Calculated properties

Calculations on the O atom (of those within 4 Å) whose 1s level changes most at an O vacancy (charge +2) in amorphous In-Ga-Zn oxide (In:Ga:Zn = 1:1:2) with LAK ΔSCF on r2SCAN geometries (remark: not checked against measurements; a learned potential made the glass; some sites aren't minima in HSE06; most sites include a lasting rearrangement of the glass) yield a scatter (1σ) of the core-level O 1s binding-energy shift (over 35 sites) of 0.48 eV.

Calculations on a hydroxyl's O at interstitial H (charge -1; with two electrons trapped on metals) in amorphous indium-zinc oxide (1:3 In:Zn) with HSE06 ΔSCF on r2SCAN geometries (remark: a learned potential made the glass; most sites may ionize in a larger cell; most sites include a lasting rearrangement of the glass; most sites are probably less stable than at charge +1) yield a scatter (1σ) of the core-level O 1s binding-energy shift (over 29 sites) of 0.45 eV.

Calculations on the O atom (of those within 4 Å) whose 1s level changes most at an O vacancy holding one H (charge -1; with two electrons trapped on metals) in amorphous In-Ga-Zn oxide (In:Ga:Zn = 1:1:4) with HSE06 ΔSCF on r2SCAN geometries (remark: not checked against measurements; a learned potential made the glass; most sites may ionize in a larger cell; some sites include a lasting rearrangement of the glass; most sites are probably less stable than at charge +1) yield a scatter (1σ) of the core-level O 1s binding-energy shift (over 22 sites) of 0.56 eV.

With HSE06 ΔSCF on r2SCAN geometries, we obtain for the O atom (of those within 4 Å) whose 1s level changes most at interstitial H (charge -1) in amorphous indium-gallium oxide (1:5 In:Ga) (remark: not checked against measurements; a learned potential made the glass; some sites include a lasting rearrangement of the glass; most sites probably have a lower form) a scatter (1σ) of the core-level O 1s binding-energy shift (over 32 sites) of 0.41 eV.

Calculations on a hydroxyl's O at interstitial H (charge +1) in amorphous indium-zinc oxide (2:1 In:Zn) with HSE06 ΔSCF on r2SCAN geometries (remark: a learned potential made the glass; some sites aren't minima in HSE06; some sites include a lasting rearrangement of the glass) yield a scatter (1σ) of the core-level O 1s binding-energy shift (over 32 sites) of 0.34 eV.

With LAK ΔSCF on r2SCAN geometries, we obtain for the O atom (of those within 4 Å) whose 1s level changes most at an O vacancy holding one H (charge +1) in In-Ga-Zn oxide (amorphous, 2:1:1 metal atomic ratio) (remark: not checked against measurements; a learned potential made the glass; some sites include a lasting rearrangement of the glass) a scatter (1σ) of the core-level O 1s binding-energy shift (over 24 sites) of 0.38 eV.

Calculations on a hydroxyl's O at interstitial H (charge +1) in amorphous indium-gallium oxide (2:1 In:Ga) with LAK ΔSCF on r2SCAN geometries (remark: a learned potential made the glass; some sites include a lasting rearrangement of the glass) yield a scatter (1σ) of the core-level O 1s binding-energy shift (over 33 sites) of 0.33 eV.